DFT results

Calculations on an arsenic atom occupying a lead lattice site (11-fold site) in Ba-Pb compound Ba3Pb5 (Cmcm) (1 in 20) with r2SCAN meta-GGA yield a lattice constant a of 11.16 Å, a lattice constant b of 9.196 Å, a lattice constant c of 11.54 Å, a mean distance from the doped site to its 11 nearest neighbours of 3.543 Å and a change in volume per atom of -0.967 %.
With PET-MAD-S 1.6 (machine-learned potential), we obtain for the Cu-Au-In compound CuAuIn4 (I422) an elastic Debye temperature of 153.9 K.
Calculations on a chlorine atom occupying an oxygen lattice site (next to 1 Bi) in lanthanum bismuth oxide (La6BiO12) (R-3) (1 in 24) with SevenNet-l3i5 (machine-learned potential) yield a substitution energy of 0.1 eV.
With r2SCAN meta-GGA, we obtain for an antimony atom occupying a bismuth lattice site (11-fold site) in a sheet of Cu-Bi compound CuBi (1 in 16) a work function of 3.9 eV.
Calculations on a (100) slab of indium gallium tungsten oxide (InGaWO6) (P-42_1m) (7.0 Å film) with HSE06 hybrid DFT yield a surface energy of 0.9 J/m².
Calculations on Mg2Pd3Sn2 (R3m) with r2SCAN+SOC yield a density of states within about 0.2 eV of the Fermi level of 0.371 states/eV per atom.
With MACE-MPA-0 (machine-learned potential), we obtain for neutral antisite scandium on the silver sublattice (site 2 of 3) in Sc-Ir-Ag compound Sc6IrAg5 (C2/m) (36-atom cell, from the pure elements) a defect formation energy of 1.1 eV.
With HSE06 hybrid DFT, we obtain for vanadium tantalum oxide (VTaO4) (P2_1/c) a volume of 11 Å³ per atom.
With HSE06 hybrid DFT, we obtain for a neutral missing zirconium atom (site 4 of 4) in Sc-Zr-Ni-Sn compound ScZr4Ni5Sn5 (R3m) (45-atom cell) a density of states within about 0.4 eV of the Fermi level of 0.374 states/eV per atom.
With optPBE-vdW, we obtain for a (001) slab of Ba-Ca-Sn compound BaCaSn (Pnma) (19.1 Å film) an ionization potential of 2.6 eV.
With r2SCAN meta-GGA, we obtain for a (001) slab of ordered Ta0.5Nb0.5C (I4_1/amd) (11.1 Å film) a mean distance to the nearest neighbour of 2.179 Å, a distance between the film's outermost nuclei of 9.115 Å and a shortest distance between two atoms of 2.082 Å.
With r2SCAN meta-GGA, we obtain for chromium tantalum niobium carbide (Cr2TaNbC4) (R-3m) a net moment of 0.6 μB per atom.
With HSE06 hybrid DFT, we obtain for a neutral Mn-on-P antisite in MnVP2O8F2 (P-1) (28-atom cell, from the pure elements) (remark: doubtful: it includes the strain energy of another functional's geometry) a defect formation energy of 5.1 eV.
Calculations on the Sr-Pd-Ga compound SrPdGa2 (R-3m) with SevenNet-0 (machine-learned potential) yield an energy of formation of -0.6 eV per atom.
Calculations on GeHf2NbSi2Zr3 (Amm2) with MN15-L yield a density of states within about 0.4 eV of the Fermi level of 0.451 states/eV per atom.
Calculations on a (11-20) slab of strontium copper germanide (SrCuGe) (P6_3/mmc) (6.2 Å film) with r2SCAN meta-GGA yield a surface energy of 1.0 J/m².